First-principles data

crystal & symmetry & functional & result \\
\hline
YTeBr & No. 129 & HSEsol & computed band gap 1.31 eV \\
BiSbSTeSe & No. 8 & HSE06+D3(BJ) & electron effective mass 0.16 electron masses \\